We ran r²SCAN on rescaled PBEsol geometries on cleavage fracture on a (110) plane decorated with Ge_Fe substitutional defects in elemental iron (Fe) (space group Im-3m) (Ge coverage 4.55 atoms nm⁻² or 1 per 4 primitive 1×1 cells, no net cell charge, cleavage through a 1.97 Å interlayer gap) (remark: the same calculation in PBEsol missed its lab check) and found that its E_seg per Ge atom (bulk → relaxed cleavage surface, negative values weaken cohesion) is -0.98 eV and its change in relaxed work of separation ΔW_sep/W_sep,0 relative to the pure crystal is -13.3 %.